- MgIn₂HfO₆ (R3̄), uniaxial [11̄00] strain of -1.5%: PET-MAD-S 1.6 (machine-learned potential) strain energy E_s 1.907 meV per atom, uniaxial stress σ (positive in tension) -3.256 GPa
- Pb₃Sn₂HgTe₆ (C2/m): HSE06 hybrid DFT electronic density of states near the Fermi level (within about 0.4 eV) 0.179 states/eV per atom, Hill-averaged shear modulus G_H 16.89 GPa, polycrystalline Young's modulus (Hill) 44.78 GPa, Voigt-Reuss-Hill Poisson ratio ν_VRH 0.325, polycrystalline longitudinal sound velocity 2.903 km/s, transverse wave speed c_T in a polycrystalline solid 1.477 km/s
- ZrTaGaC (P3m1): DFT (PBEsol) electronic density of states near the Fermi level (within about 0.4 eV) 0.324 states/eV per atom
- NaCl-type HgS: PET-OMAD-S (machine-learned potential) (remark: doubtful: it includes the strain energy of another functional's geometry) formation energy -0.07 eV per atom [lab value: HgS (α (cinnabar), P3121): formation enthalpy = -58.2 kJ/mol, or -0.302 eV/atom (298 K)]
- NbAlRu (Pmma): r2SCAN meta-GGA K_0 184 GPa
- Sc₅SnTe₄ (I4/m): r2SCAN meta-GGA volumetric mass density 5.525 g/cm3, mean nearest-neighbor separation 2.899 Å, a-axis length 9.336 Å, unit cell dimension c 5.890 Å, Te-site bond length averaged over the 6 nearest neighbours 2.968 Å
- Na4SeO5 (I4): HSE06 hybrid DFT electron band mass 0.51 m₀
- W₆Mo₃Cr₃C₇N₅ (P1), ε_biax = -0.5% in the (001) plane: DFT (PBEsol) mean atomic volume 9.5 Å³/atom
- TaAg₂Cu (P4/mmm): PBEsol+SOC theoretical E_g 0.00 eV
- Ti₂S₃Se (P3m1): DFT-LDA (remark: doubtful: it includes the strain energy of another functional's geometry) formation energy -1.25 eV per atom
- PtS (P42/m), +2% biaxial strain in the (100) plane, other dimensions held: DFT (PBEsol) (remark: doubtful: two programs disagree under PBEsol) strain energy E_s 14.70 meV per atom
- BaSbTe2F (P21/c): HSE06+D3(BJ) theoretical minimum direct energy gap 0.905 eV
- C₁₀H₆Br₂AgI₄N₂ (P1̄), at 1 GPa: r2SCAN+D3(BJ)-ATM (remark: doubtful: the average over energy may be far from the value at the Fermi level itself, and can even change the other way) electronic density of states near the Fermi level (within about 0.4 eV) 0.114 states/eV per atom
- C₅H₁₂N₂S (P2₁/c), at 1 GPa: rVV10 lowest zone-center optical phonon frequency (negative if imaginary) 44.42 1/cm
- AuAlTiSe₄ (I4̄): SCAN formation energy -0.76 eV per atom
- Cu₃AuLi₆ (C2): r2SCAN meta-GGA electronic density of states near the Fermi level (within about 0.2 eV) 0.308 states/eV per atom